Compound  Case  Theory  Remark  Stable charge across the gap of amorphous InGaZnO4 [e]
Sn replacing Ga, plus added F, near the interface of an amorphous HfO2 layer on amorphous InGaZnO4  6.2 Å into the amorphous InGaZnO4 from interface 1  HISS  one site in one model; shallow levels aren't counted  0.00